{"compound": "low-density a-InGaZnO4 (ρ = 4.75 g/cm³)", "system": "In atom (neighbours O at 2.07, 2.16, 2.20, 2.27, 2.27 and 2.31 Å; nearest metal Ga at 2.99 Å), quenched sample no. 5, free of defects", "method": "HSE06 ΔSCF on r2SCAN geometries", "remark": "not checked against measurements; a learned potential made the glass", "core-level In 3d binding-energy shift (relative to its element's mean in the defect-free film) [eV]": -0.17}